Computed values

We ran rev-vdW-DF2 on MoO2(acetylacetonate)2 adsorbed on Mo(321) with an H precoverage of 7.8 nm⁻² (1.67 nm² cell, acac: acetylacetonate) (remark: this method missed its lab check on clean surfaces; an adsorbed state may be short-lived) and found that its change in adsorption energy from the clean surface (positive if weaker) is 0.78 eV.
When an N vacancy with added 2 H near the interface of Si3N4 on the polar faces of Al0.25Ga0.75N (1.4 Å into the Al0.25Ga0.75N from interface 1, the metal face, (0001), of Al0.25Ga0.75N against Si3N4) is calculated with HISS (remark: one site in one model; its depth differs with its charge; not checked against measurements), the binding energy (positive if bound) relative to 2 free H atoms (charge +1 before and after) is 4.27 eV and the binding energy (positive if bound) relative to 2 free H atoms (charge 0 before and after) is 3.81 eV.
We ran LDA on the antipolar Pbca phase of HfO2 with Lu substituted on 6.25% of the cation sites and 1.56% of the O sites vacant for charge compensation (clamped to the polar phase's (111) plane at -2% biaxial strain, in its own lowest orientation, one quasi-random Hf30Lu2O63 cell) (remark: not checked against measurements) and found that its energy relative to the polar Pca21 film is -15.8 meV per formula unit.
When vapor-phase GeH2 insertion into a bond of SiH2Cl2 producing GeH2ClSiH2Cl is calculated with ωB97M-V//ωB97X-D3(BJ), the Eckart tunneling factor at the highest transition state (100 °C) is 1, the Eckart tunneling factor at the highest transition state (200 °C) is 1, the Eckart tunneling factor at the highest transition state (300 °C) is 1 and the Eckart tunneling factor at the highest transition state (400 °C) is 1.
When the band of the bend of OH bonded to two Al (the 2nd highest in wavenumber of 3 such; 2 modes per cell) at the reacting site before the step O-H* + Si(nPr)Cl3 → O-Si(nPr)Cl2* + HCl on hydroxylated α-Al2O3(0001) surface with 15.3 bridging OH groups per nm² (1.4 nm² cell) is calculated with rev-vdW-DF2 (remark: such values missed their lab check in r2SCAN+rVV10; less sure, as it couples to atoms that were held), the harmonic wavenumber (intensity-weighted mean) is 791 cm-1.
When a free-standing (0001) nanofilm (thickness 0.65 nm) of Os (osmium) in P63/mmc, #194 (3 atomic layers, with 7.7 F atoms/nm² adsorbed in an ordered layer on the top face, 300 K, current along [11-20]) is calculated with PBEsol + non-self-consistent spin-orbit coupling on rescaled r2SCAN geometries (remark: not checked against measurements), the ballistic conductance per width (Fermi level shifted by -0.2 eV) is 8.21 G₀/nm, the ballistic conductance per width (Fermi level shifted by -0.1 eV) is 7.82 G₀/nm, the ballistic conductance per width (Fermi level shifted by +0.1 eV) is 8.46 G₀/nm and the ballistic conductance per width (Fermi level shifted by +0.2 eV) is 8.97 G₀/nm.
We ran RPBE on diffusion of the pair of substitutional S and a vacancy on Ru sites along the Σ9 (221)[1-10] symmetric tilt grain boundary in CsCl-type RuAl (remark: not checked against measurements; a path might leave an antisite behind; the defect's lowest form includes an antisite, and might come apart) and found that its migration barrier in the easiest direction minus the bulk's is -0.09 eV and its migration barrier in the easiest direction minus the bulk's, plus the segregation energy is -1.94 eV.
We ran r2SCAN on r2SCAN+rVV10 geometries on a surface O atom (bonded to 2 H and Ta; donating an H bond to O; 2.3 Å below the adsorbate-free surface's top heavy atom) beside the adsorbed product of the step O-Zr(C5H5)(NMe2)2* + H2O → O-Zr(C5H5)(NMe2)(OH)* + HNMe2 (earlier: ZrCp(NMe2)3 binds at O-H and loses NMe2 as HNMe2) on amorphous Ta2O5 with 4.7 OH per nm² (coverage 0.79 per nm²) (remark: one small patch, and a learned potential made the glass; the surface is metastable, as it has a lower form; the product may have lower forms) and found that its Bader charge of O (ground state) is -1.29 e and its Bader charge of O (with the core hole, counting its charge) is -0.83 e.